Computed values

Calculations on the aqueous cleavage of the Si-N bond of Si(NH2)3-NH2 (a cluster model of silicon nitride) by acid hydrolysis with H3O⁺ (3 further explicit waters, etchant at 1 mol/L, associative path) with r2SCAN-D4/SMD//B3LYP-D4 (remark: this method missed its lab check; ωB97M-V's Si-N barriers are far below those from measured etch rates) yield an overall free-energy barrier ΔG‡ (25 °C, largest climb from the reactants or any earlier minimum) of 41.2 kJ mol⁻¹ and a log₁₀(k_TST/s⁻¹) per bond (25 °C, [etchant] = 1 M) of 5.6.
With r2SCAN-D4/SMD//B3LYP-D4, we obtain for aqueous-phase Si–N bond breaking by NH3 in silicon nitride modeled by the Si(OH)3-NHSiH3 cluster (3 additional explicit water molecules, 1 M etchant, associative pathway, not the lowest path found) (remark: this method missed its lab check; ωB97M-V's Si-N barriers are far below those from measured etch rates) an overall free-energy barrier ΔG‡ (25 °C, largest climb from the reactants or any earlier minimum) of 77.1 kJ mol⁻¹.
Calculations on the aqueous cleavage of the Si-Si bond of SiH3-SiH3 (a cluster model of silicon) by F⁻ (associative pathway, 3 additional explicit waters, etchant concentration 1 mol/L) with PBE0-D3(BJ)/SMD//B3LYP-D4 (remark: this method missed its lab check) yield an overall free-energy barrier ΔG‡ (25 °C, largest climb from the reactants or any earlier minimum) of 96.1 kJ mol⁻¹ and a log₁₀(k_TST/s⁻¹) per bond (25 °C, [etchant] = 1 M) of -4.0.
Calculations on the wet-chemical oxidation of the Si-H bond in a Si(SiH3)(OH)2-H cluster representing silicon by aqueous HO2⁻ (3 additional explicit water molecules, 1 M etchant, stepwise oxidation) with ωB97M-V/SMD//B3LYP-D4 (remark: this method missed its lab check) yield an overall free-energy barrier ΔG‡ (25 °C, largest climb from the reactants or any earlier minimum) of 63.9 kJ mol⁻¹, a log₁₀(k_TST/s⁻¹) per bond (25 °C, [etchant] = 1 M) of 1.6 and an Eyring log(k_2/M⁻¹ s⁻¹) per bond at 25 °C and infinite dilution of 4.4.
With ωB97M-V/C-PCM//B3LYP-D4, we obtain for HF2⁻ attack on a Zr(OH)3-OZr(OH)3 cluster representing ZrO2 with Zr–O bond rupture in aqueous medium (3 additional explicit waters, etchant concentration 1 mol/L, via initial coordination of the entering group to the metal) (remark: this method missed its lab check; the metal has fewer neighbors than in many solids, so may react far more easily than its film; the metal may hold too few waters; ωB97M-V's barriers on metals are below measured ones; forms with a further bridge, which can be much lower, were left out) an overall free-energy barrier ΔG‡ (25 °C, largest climb from the reactants or any earlier minimum) of 67.1 kJ mol⁻¹ and a log₁₀(k_TST/s⁻¹) per bond (25 °C, [etchant] = 1 M) of 1.0.
Calculations on the aqueous cleavage of the In-O bond of In(OH)2(H2O)-OZn(OH)(H2O)2 (a cluster model of an oxide of In, Ga, Zn or Sn, such as IGZO or ITO) by HCl (3 further explicit waters, etchant at 1 mol/L, its parts already together, a path on which the metal first binds the new group) with ωB97M-V/SMD//B3LYP-D4 (remark: this method missed its lab check; the metal has fewer neighbors than in many solids, so may react far more easily than its film; the metal may hold too few waters; ωB97M-V's barriers on metals are below measured ones; forms with a further bridge, which can be much lower, were left out) yield an overall free-energy barrier ΔG‡ (25 °C, largest climb from the reactants or any earlier minimum) of 29.8 kJ mol⁻¹ and a log10(k_Eyring/s⁻¹) per bond at 25 °C with 1 mol/L pre-associated etchant of 7.6.
Calculations on the aqueous cleavage of the Zn-O bond of Zn(OH)(H2O)2-OGa(OH)2(H2O) (a cluster model of an oxide of In, Ga, Zn or Sn, such as IGZO or ITO) by HF with H3O⁺ (3 further explicit waters, etchant at 1 mol/L, its parts already together, a path on which the metal first binds the new group) with PBE0-D3(BJ)/SMD//B3LYP-D4 (remark: this method missed its lab check; the metal has fewer neighbors than in many solids, so may react far more easily than its film; the metal may hold too few waters; ωB97M-V's barriers on metals are below measured ones; forms with a further bridge, which can be much lower, were left out) yield an overall free-energy barrier ΔG‡ (25 °C, largest climb from the reactants or any earlier minimum) of 23.0 kJ mol⁻¹ and a log10(k_Eyring/s⁻¹) per bond at 25 °C with 1 mol/L pre-associated etchant of 8.8.
Calculations on the aqueous cleavage of the Si-O bond of Si(CH3)2(OH)-OH (a cluster model of a low-k organosilicate) by F⁻ (3 further explicit waters, etchant at 1 mol/L, associative path) with ωB97M-V/SMD//B3LYP-D4 (remark: this method missed its lab check) yield an overall free-energy barrier ΔG‡ (25 °C, largest climb from the reactants or any earlier minimum) of 96.1 kJ mol⁻¹, a log₁₀(k_TST/s⁻¹) per bond (25 °C, [etchant] = 1 M) of -4.0 and an Eyring log(k_2/M⁻¹ s⁻¹) per bond at 25 °C and infinite dilution of -4.0.
With LC-ωPBE-D3(BJ)/SMD//B3LYP-D4, we obtain for aqueous Si–N cleavage of the Si(OH)3-NHSiH3 cluster model of SiN_x with water as the reactant and HF as the promoter (associative pathway, 3 additional explicit waters, etchant concentration 1 mol/L) (remark: this method missed its lab check; ωB97M-V's Si-N barriers are far below those from measured etch rates) an effective activation Gibbs energy at 25 °C (maximum rise above the lowest preceding minimum, reactants and off-path minima included) of 57.0 kJ mol⁻¹ and a log₁₀(k_TST/s⁻¹) per bond (25 °C, [etchant] = 1 M) of 2.8.
With ωB97M-V/SMD//B3LYP-D4, we obtain for Si-F bond scission by H3PO4 in the halogen-etched Si model cluster Si(SiH3)3-F in water (associative pathway, 3 additional explicit waters, etchant concentration 1 mol/L) (remark: this method missed its lab check) an overall free-energy barrier ΔG‡ (25 °C, largest climb from the reactants or any earlier minimum) of 61.3 kJ mol⁻¹, a log₁₀(k_TST/s⁻¹) per bond (25 °C, [etchant] = 1 M) of 2.0 and an Eyring log(k_2/M⁻¹ s⁻¹) per bond at 25 °C and infinite dilution of 2.0.
Calculations on Si–N bond cleavage by aqueous HF2⁻ in the silicon nitride cluster model SiF3-NH2 (3 extra explicit H2O, [etchant] = 1 M, second alternative to the lowest path found, associative) with r2SCAN-D4/SMD//B3LYP-D4 (remark: this method missed its lab check; rough, as a constrained structure stands in for a saddle; ωB97M-V's Si-N barriers are far below those from measured etch rates) yield an overall free-energy barrier ΔG‡ (25 °C, largest climb from the reactants or any earlier minimum) of 60.5 kJ mol⁻¹.
Calculations on the aqueous cleavage of the Si-N bond of Si(NH2)3-NHSiF3 (a cluster model of silicon nitride) by HF with H3O⁺ (3 further explicit waters, etchant at 1 mol/L, its parts already together, associative path) with ωB97M-V/C-PCM//B3LYP-D4 (remark: this method missed its lab check; probably overstates the barrier, as another protonated group would leave first; ωB97M-V's Si-N barriers are far below those from measured etch rates) yield an overall free-energy barrier ΔG‡ (25 °C, largest climb from the reactants or any earlier minimum) of 93.8 kJ mol⁻¹ and a log10(k_Eyring/s⁻¹) per bond at 25 °C with 1 mol/L pre-associated etchant of -3.6.
With LC-ωPBE-D3(BJ)/SMD//B3LYP-D4, we obtain for the oxidation of the Si–H bond in the SiGe cluster model Si(GeH3)2(OH)–H by H2O2 in aqueous solution (with 3 more explicit water molecules and 1 mol dm⁻³ etchant, oxidation in more than one step, not the most favourable route found) (remark: this method missed its lab check) an overall free-energy barrier ΔG‡ (25 °C, largest climb from the reactants or any earlier minimum) of 151.1 kJ mol⁻¹.
With ωB97M-V/SMD//B3LYP-D4, we obtain for the F⁻-induced scission of the Al–O bond of Al(OH)2(H2O)-OSi(OH)3 (a model cluster for Al silicate) in water (3 additional explicit waters, etchant concentration 1 mol/L, via initial coordination of the entering group to the metal) (remark: this method missed its lab check; the metal has fewer neighbors than in many solids, so may react far more easily than its film; the metal may hold too few waters; ωB97M-V's barriers on metals are below measured ones; forms with a further bridge, which can be much lower, were left out) an overall free-energy barrier ΔG‡ (25 °C, largest climb from the reactants or any earlier minimum) of 67.6 kJ mol⁻¹ and a log₁₀(k_TST/s⁻¹) per bond (25 °C, [etchant] = 1 M) of 1.0.
With ωB97M-V/C-PCM//B3LYP-D4, we obtain for the aqueous cleavage of the Ga-O bond of [Ga(OH)3-OSi(OH)3]⁻ (a cluster model of a silicate of Ga) by F⁻ (3 additional explicit waters, etchant concentration 1 mol/L, via initial coordination of the entering group to the metal) (remark: this method missed its lab check; continuum solvation is poor at so high a charge; the metal has fewer neighbors than in many solids, so may react far more easily than its film; the metal may hold too few waters; ωB97M-V's barriers on metals are below measured ones; forms with a further bridge, which can be much lower, were left out) an overall free-energy barrier ΔG‡ (25 °C, largest climb from the reactants or any earlier minimum) of 49.1 kJ mol⁻¹ and a log₁₀(k_TST/s⁻¹) per bond (25 °C, [etchant] = 1 M) of 4.2.
Calculations on Si–O bond cleavage in SiH2(OSiH3)–OSiH3 (hydrogen silsesquioxane cluster model) by HF with H3O⁺ in aqueous solution (microsolvated by 3 additional H2O, c(preassociated etchant) = 1 mol/L, associative path) with LC-ωPBE-D3(BJ)/SMD//B3LYP-D4 (remark: this method missed its lab check) yield an overall free-energy barrier ΔG‡ (25 °C, largest climb from the reactants or any earlier minimum) of 66.4 kJ mol⁻¹ and a log10(k_Eyring/s⁻¹) per bond at 25 °C with 1 mol/L pre-associated etchant of 1.2.
Calculations on the Si-O bond-breaking step for hydridosilsesquioxane (cluster model SiH3-OSiH3) reacting with F⁻ in water (associative pathway, 3 additional explicit waters, etchant concentration 1 mol/L) with ωB97M-V/SMD//B3LYP-D4 (remark: this method missed its lab check; rough, as its top isn't a saddle) yield an overall free-energy barrier ΔG‡ (25 °C, largest climb from the reactants or any earlier minimum) of 68.2 kJ mol⁻¹, a log₁₀(k_TST/s⁻¹) per bond (25 °C, [etchant] = 1 M) of 0.8 and an Eyring log(k_2/M⁻¹ s⁻¹) per bond at 25 °C and infinite dilution of 0.8.
With LC-ωPBE-D3(BJ)/SMD//B3LYP-D4, we obtain for the aqueous cleavage of the Hf-O bond of Hf(OH)3-OY(OH)2(H2O) (a cluster model of doped or mixed HfO2) by HF2⁻ (3 additional explicit waters, etchant concentration 1 mol/L, via initial coordination of the entering group to the metal) (remark: this method missed its lab check; rough, as its top isn't a saddle; the metal has fewer neighbors than in many solids, so may react far more easily than its film; the metal may hold too few waters; ωB97M-V's barriers on metals are below measured ones; forms with a further bridge, which can be much lower, were left out) an overall free-energy barrier ΔG‡ (25 °C, largest climb from the reactants or any earlier minimum) of 51.6 kJ mol⁻¹ and a log₁₀(k_TST/s⁻¹) per bond (25 °C, [etchant] = 1 M) of 3.7.
Calculations on Si–Si bond hydrolysis by liquid water at the (100)-like SiF2-Si edge site of the H-terminated Si10 cage cluster (associative reaction in pure water with 3 more waters included explicitly) with PBE0-D3(BJ)/SMD//B3LYP-D4 (remark: this method missed its lab check) yield an overall free-energy barrier ΔG‡ (25 °C, largest climb from the reactants or any earlier minimum) of 56.6 kJ mol⁻¹ and a log10 of the per-bond transition state theory rate in s⁻¹ at 25 °C in pure H2O of 2.9.
Calculations on the aqueous cleavage of the Si-O bond of Si(OSi(OH)3)2F-OSi(OH)3 (a cluster model of SiO2) by OH⁻ (associative pathway, 3 additional explicit waters, etchant concentration 1 mol/L) with ωB97M-V/C-PCM//B3LYP-D4 (remark: this method missed its lab check) yield an overall free-energy barrier ΔG‡ (25 °C, largest climb from the reactants or any earlier minimum) of 59.2 kJ mol⁻¹ and a log₁₀(k_TST/s⁻¹) per bond (25 °C, [etchant] = 1 M) of 2.4.
Calculations on Si–Si bond breaking by F⁻ attack on Si(OH)3-SiH3 in water (cluster model for Si) (no further explicit waters, etchant at 1 mol/L, associative path) with ωB97M-V/C-PCM//B3LYP-D4 (remark: this method missed its lab check; with so few waters the separated reactants lie too high, so the etchant seems too reactive) yield an overall free-energy barrier ΔG‡ (25 °C, largest climb from the reactants or any earlier minimum) of 18.1 kJ mol⁻¹ and a log₁₀(k_TST/s⁻¹) per bond (25 °C, [etchant] = 1 M) of 9.6.
Calculations on aqueous Si–N cleavage of the Si(NH2)2F-NHSiH3 cluster model of SiN_x with water as the reactant and H3PO4 as the promoter (3 additional explicit water molecules, 1 M etchant, associative pathway, not the lowest path found) with ωB97M-V/SMD//B3LYP-D4 (remark: this method missed its lab check; ωB97M-V's Si-N barriers are far below those from measured etch rates) yield an overall free-energy barrier ΔG‡ (25 °C, largest climb from the reactants or any earlier minimum) of 89.9 kJ mol⁻¹.
Calculations on the aqueous cleavage of the Si-Si bond of Si(OH)3-SiH3 (a cluster model of silicon) by OH⁻ (4 further explicit waters, etchant at 1 mol/L, associative path) with PBE0-D3(BJ)/SMD//B3LYP-D4 (remark: this method missed its lab check) yield an overall free-energy barrier ΔG‡ (25 °C, largest climb from the reactants or any earlier minimum) of 59.1 kJ mol⁻¹ and a log₁₀(k_TST/s⁻¹) per bond (25 °C, [etchant] = 1 M) of 2.4.
Calculations on the aqueous cleavage of the Si-Ge bond of SiH2(GeH3)-GeH3 (a cluster model of SiGe) by OH⁻ (3 further explicit waters, etchant at 1 mol/L, associative path) with ωB97M-V/C-PCM//B3LYP-D4 (remark: this method missed its lab check; ωB97M-V's barriers for Ge and SiGe are far above those from measured etch rates) yield an overall free-energy barrier ΔG‡ (25 °C, largest climb from the reactants or any earlier minimum) of 44.1 kJ mol⁻¹ and a log₁₀(k_TST/s⁻¹) per bond (25 °C, [etchant] = 1 M) of 5.1.
Calculations on water-induced Si–N bond scission in aqueous Si(OH)3-NHCH3 (a molecular model of SiCN) (extra explicit H2O: 3, medium: pure water, path: associative, not the lowest found) with LC-ωPBE-D3(BJ)/SMD//B3LYP-D4 (remark: this method missed its lab check; ωB97M-V's Si-N barriers are far below those from measured etch rates) yield an overall free-energy barrier ΔG‡ (25 °C, largest climb from the reactants or any earlier minimum) of 53.7 kJ mol⁻¹.
Calculations on the aqueous cleavage of the Si-O bond of Si(CH=CH2)(OH)2-OSiH3 (a cluster model of a low-k film or a silane's monolayer) by HF (associative pathway, 3 additional explicit waters, etchant concentration 1 mol/L) with ωB97M-V/SMD//B3LYP-D4 (remark: this method missed its lab check) yield an overall free-energy barrier ΔG‡ (25 °C, largest climb from the reactants or any earlier minimum) of 53.4 kJ mol⁻¹, a log₁₀(k_TST/s⁻¹) per bond (25 °C, [etchant] = 1 M) of 3.4 and an Eyring log(k_2/M⁻¹ s⁻¹) per bond at 25 °C and infinite dilution of 3.4.
With DLPNO-CCSD(T)/CBS//B3LYP-D4 plus ωB97M-V/SMD solvation, we obtain for the wet-etch step in which HF in water breaks the Si-O bond of the SiO2 cluster model Si(OH)F2-OSiH3 (3 additional explicit water molecules, 1 M etchant, associative pathway, not the lowest path found) (remark: this method missed its lab check) an overall free-energy barrier ΔG‡ (25 °C, largest climb from the reactants or any earlier minimum) of 46.0 kJ mol⁻¹.
With LC-ωPBE-D3(BJ)/SMD//B3LYP-D4, we obtain for F⁻ attack on a Si(OH)F2-OSiH3 cluster representing SiO2 with Si–O bond rupture in aqueous medium (2 additional explicit water molecules, 1 M etchant, associative pathway, not the lowest path found) (remark: this method missed its lab check) an overall free-energy barrier ΔG‡ (25 °C, largest climb from the reactants or any earlier minimum) of 69.7 kJ mol⁻¹.
With ωB97M-V/C-PCM//B3LYP-D4, we obtain for the Si–H bond-breaking reaction of the model silicon cluster SiH(SiH3)2-H with OH⁻ in water (associative pathway, 3 additional explicit waters, etchant concentration 1 mol/L) (remark: this method missed its lab check) an overall free-energy barrier ΔG‡ (25 °C, largest climb from the reactants or any earlier minimum) of 65.9 kJ mol⁻¹ and a log₁₀(k_TST/s⁻¹) per bond (25 °C, [etchant] = 1 M) of 1.2.
Calculations on the aqueous cleavage of the Ge-Ge bond of GeH2(GeH3)-GeH3 (a cluster model of germanium) by F⁻ with NH4⁺ (3 further explicit waters, etchant at 1 mol/L, its parts already together, direct path with no adduct) with LC-ωPBE-D3(BJ)/SMD//B3LYP-D4 (remark: this method missed its lab check; ωB97M-V's barriers for Ge and SiGe are far above those from measured etch rates) yield an overall free-energy barrier ΔG‡ (25 °C, largest climb from the reactants or any earlier minimum) of 165.1 kJ mol⁻¹ and a log10(k_Eyring/s⁻¹) per bond at 25 °C with 1 mol/L pre-associated etchant of -16.1.
With LC-ωPBE-D3(BJ)/SMD//B3LYP-D4, we obtain for OH⁻ attack on an In(OH)2(H2O)-OIn(OH)2(H2O) cluster representing In2O3 with In–O bond rupture in aqueous medium (1 M etchant, +3 explicit H2O, hydrolytic cleavage) (remark: this method missed its lab check; the metal has fewer neighbors than in many solids, so may react far more easily than its film; the metal may hold too few waters; ωB97M-V's barriers on metals are below measured ones; forms with a further bridge, which can be much lower, were left out) an overall free-energy barrier ΔG‡ (25 °C, largest climb from the reactants or any earlier minimum) of 22.4 kJ mol⁻¹ and a log₁₀(k_TST/s⁻¹) per bond (25 °C, [etchant] = 1 M) of 8.9.
Calculations on the aqueous oxidation of the Si-As bond of Si(OH)3-AsH2 (a cluster model of arsenic-doped silicon) by HO2⁻ (3 additional explicit water molecules, 1 M etchant, stepwise oxidation) with LC-ωPBE-D3(BJ)/SMD//B3LYP-D4 (remark: this method missed its lab check) yield an overall free-energy barrier ΔG‡ (25 °C, largest climb from the reactants or any earlier minimum) of 60.4 kJ mol⁻¹ and a log₁₀(k_TST/s⁻¹) per bond (25 °C, [etchant] = 1 M) of 2.2.